In-Ga-O in the amorphous phase (In:Ga at. ratio 1:5), O atom (bonded to 3 Ga; to 2 Ga without the defect; 3.94 Å from the defect) at interstitial H (charge +1; as a hydroxyl; nearest metals Ga at 2.3 Å, Ga at 2.5 Å, Ga at 2.6 Å, Ga at 3.0 Å and Ga at 3.2 Å) by LAK on r²SCAN geometries (remark: such values missed their lab check; a learned potential made the glass) -> ¹⁷O C_Q 5.29 MHz
Si vacancy with added 3 H near the interface of HfO2/SiO2 on Si(001), 3.0 Å into the Si from interface 1, the upper (001) face of Si against SiO2 by DFT-r2SCAN (remark: one site in one model; a nearby site is lower; a lower state of another sort isn't counted; not checked against measurements) -> E_bind(3 H) referenced to free atoms, positive for binding, q = +1 for both initial and final states 9.48 eV, E_bind(3 H) referenced to free atoms, positive for binding, q = 0 for both initial and final states 9.46 eV, E_bind(3 H) referenced to free atoms, positive for binding, q = -1 for both initial and final states 9.09 eV, binding energy w.r.t. 3 gas-phase H atoms (positive when bound), Fermi level at the valence band edge of Si 9.48 eV, binding energy w.r.t. 3 gas-phase H atoms (positive when bound), mid-gap Fermi level of Si 9.43 eV
cubic cobalt monosilicide in P2₁3, No. 198, Br interstitial (Brᵢ), most stable site, Br next to 3 Co and 3 Si, host Co displaced off the lattice sites, Br taken from Br2 gas by DFT-r2SCAN (remark: not checked against measurements; the small cell strains the interstitial, raising its energy) -> solution energy E_sol excluding zero-point energy 11.12 eV, zero-point-corrected energy of solution ΔE_sol 11.15 eV
silicon nitride Si-N scission by OH⁻ with N(CH₃)₄⁺ (aqueous, cluster model Si(NH₂)(OH)₂-NHSiH₃), 3 further explicit waters, etchant at 1 mol/L, its parts already together, associative path by B3LYP-D4/C-PCM (remark: this method missed its lab check; probably overstates the barrier, as another protonated group would leave first; ωB97M-V's Si-N barriers are far below those from measured etch rates) -> Gibbs energy change at 25 °C on going from the structure at the foot of the ωB97M-V barrier to the one at its top 56.1 kJ mol⁻¹
gas-phase dissociative electron attachment e⁻ + PdF(acac) → PdF + acac⁻, acac: acetylacetonato by PBE0-D3(BJ)//ωB97X-D3(BJ) (remark: not checked against measurements) -> thermochemical threshold Eth(0 K) 0.09 eV
OH⁻ attack on a WO₂(OH)-OWO₂OH cluster representing WO₃ with W–O bond rupture in aqueous medium, 2 further explicit waters, etchant at 1 mol/L, hydrolysis by PBE0-D3(BJ)/SMD//B3LYP-D4 (remark: this method missed its lab check; in ωB97M-V/SMD it lies below a neighboring minimum, so is no barrier from that side; includes the metal's uptake of water; the metal may hold too few waters; forms with a further bridge, which can be much lower, were left out) -> free energy barrier to W–O bond breaking measured from the isolated reactants at 25 °C -89.8 kJ mol⁻¹
oxidation in water of the germanium–hydrogen bond of Ge(GeH₃)(OH)₂-H, a cluster representing germanium, by H₂O₂, 3 further explicit waters, etchant at 1 mol/L, multistep oxidation by ωB97M-V/C-PCM//B3LYP-D4 (remark: this method missed its lab check; the change with temperature is unreliable; ωB97M-V's barriers for Ge and SiGe are far above those from measured etch rates) -> log10(k_Eyring/s⁻¹) per bond at 80 °C with 1 mol/L etchant -9.7
the reaction Ni(CH2CHCH2)(Cp)* → Ni(CH2CHCH)(Cp)* + H* on Si-terminated NiSi2(111) precovered with 15.6 Ni per nm², 1.15 nm² cell by optB88-vdW//rev-vdW-DF2 (remark: the same calculation in rev-vdW-DF2 missed its lab check on clean surfaces' barriers; it binds differently on the clean surface) -> transition-state energy relative to that on the clean surface, both referenced to the gas phase -0.67 eV
fluorosilicate glass (SiOF) with 7 atomic percent fluorine (model composition Si₃₆F₈O₆₈), one HCl molecule, at one cell's bottleneck, in a ring of 10 Si and 10 O atoms, centred 1.74 Å from the nearest atom of the undisturbed glass, closest contact H to O 1.82 Å, at the transition state by r²SCAN+rVV10 (remark: the glass is a bond-switching model) -> molecular Bader charge 0.01 e, internuclear distance of the molecule's bond 1.290 Å, maximum atomic displacement of the glass 1.01 Å, glass-network distortion energy ΔE_dist 0.68 eV
decomposition of surface-bound CH₃CH₂OH to surface-bound CH₃CH₂O and H on Mo(110) with 10.7 coadsorbed O atoms per nm², 1.12 nm² cell by rev-vdW-DF2 (remark: this method missed its lab check on clean surfaces' barriers; the layer has a lower arrangement that the search missed; any barrier to entering the layer is left out) -> saddle-point energy with respect to the gaseous reactant -0.49 eV
supported Mn_3 cluster on bare TiC(100), unreacted with the surface by DFT-PBEsol (remark: the same calculation in r2SCAN+rVV10 missed its lab check) -> E_upright/heaped − E_flat 1.29 eV
cubic aluminium phosphide in F4̄3m, No. 216, in shear on (111) along [11-2], other stresses relaxed by HSE06 on r²SCAN geometries (remark: the same calculation in r2SCAN missed its lab check; another distortion may set in much earlier) -> theoretical strength in shear τth (estimated at the strain of the r²SCAN stress peak) 7.84 GPa